DFT results

| crystal | case | method | remark | core-level Si 2p binding-energy shift (relative to the mean line inside the Si without the defect) [eV] |
|---|---|---|---|---|
| Si(001)–SiO2 interface model 2 | Si atom (bonded to 4 Si at 2.33 to 2.48 Å; 2.6 Å from the defect's centre; 3.6 Å into the Si from the interface) at interstitial H (charge -1; 2.5 Å into the Si from the interface) in a stack | r2SCAN ΔSCF on HSE06 geometries | atoms' shifts narrowly missed their lab check; one small model of the interface; the frozen core made Si's shifts 12% too large in test molecules | -0.77 |